Simulation summary

Q: What does DFT (PBEsol) give for BaPtZn (space group P6_3/mmc, #194)?
A: The lowest Γ-point phonon frequency excluding acoustic modes (imaginary reported as negative) is 49.86 cm^-1, the basal-plane ρ_e-ph at 300 K is 15.43 uOhm cm, the phonon-limited resistivity along the c axis at 300 K is 23.79 uOhm cm, the electron-phonon coupling strength λ is 0.243 and the electronic MFP λ_e (T = 300 K) is 13.57 nm.

Task: estimate the hybrid DFT (HSE06) result for Ag2BaSi2 (space group I4/mmm, #139) (constrained to the BaAg2Ge2 lattice) (remark: without LO-TO splitting).
Answer: highest phonon wavenumber at q = 0 (without LO–TO splitting) 347 cm^-1

Q: What does AM05 give for FrO2Sc (space group I-42d, #122)?
A: The volume per atom is 21.3 Å3/atom.

Q: What does PET-MAD-S 1.6 (machine-learned potential) give for CuMg (space group P4/mmm, #123)?
A: The volume per atom is 15.2 Å3/atom.

Task: estimate the DFT (PBEsol) result for RuNi2Ge4 (space group R-3m).
Answer: formation enthalpy -0.21 eV/atom

Task: estimate the DD-r²SCANH result for Br5ClGe2Sr (space group Cm, #8).
Answer: theoretical bandgap 4.09 eV

Q: What does OFR2 give for SbYZr (space group P4/nmm, #129)?
A: The theoretical bandgap is 0.00 eV.

Q: What does DFT (PBEsol) give for AgBr3ILi3 (space group Cm, #8)?
A: The volume per atom is 27.0 Å3/atom.